First-principles data

(100)-oriented Ru$_{2}$Co$_{2}$NiSi$_{10}$ surface in C2/m, film thickness 9.1 Å
functional: WC
work function: 4.22 eV

(11-20)-oriented CoCu$_{3}$ surface in P-6m2, film thickness 3.7 Å
functional: GGA-PBEsol
remark: doubtful
density of states within about 0.2 eV of the Fermi level: 0.627 states/eV per atom

FeCo$_{8}$Ni$_{3}$ in P-31m
functional: PET-OMat-S (machine-learned potential)
bulk modulus: 157 GPa

LuScS$_{2}$Br$_{2}$, substitutional Se impurity at the Br site (SeBr) (next to 2 Lu) in a sheet, 1 out of 12
functional: r²SCAN
net spin moment of the cell: 1 μB
largest spin moment on one atom: 0.673 μB